Simulation summary

Crystal	Case	Functional	Remark	Result
amorphous InGaZnO4 of low density (5.24 g/cm³)	O atom (bonded to 3 Ga; 3.61 Å from the defect) at interstitial H (charge -1; as a hydroxyl; nearest metals In at 2.6 Å, Zn at 2.6 Å, Ga at 3.0 Å, Ga at 3.0 Å and Ga at 3.1 Å)	r2SCAN	not checked against measurements; a learned potential made the glass; metals trap two of the electrons, and in HSE06 such forms are almost never as stable as charge +1; without the cell's charged background, about 0.2 eV higher per unit of positive charge; with the core hole its sign may differ	initial-state O 1s core-level shift (CLS) from the mean O binding energy in the defect-free film 0.41 eV; initial-state O 1s core-level shift (CLS) from the same atom's binding energy in the pristine structure -0.06 eV
MnP-type nickel monosilicide	Zn_Ni	RPBE	not checked against measurements	relaxation volume ΔV_rel 6.1 Å^3; rate of change of formation energy with (001) in-plane biaxial tensile strain -104 meV/%; strain derivative of the defect formation energy under uniaxial tension along [100] -4 meV/%